cubic HfO₆SnSr₂ (#225), at 4.5 GPa by SevenNet-l3i5 (machine-learned potential) -> cell volume per atom 13.7 Å^3/atom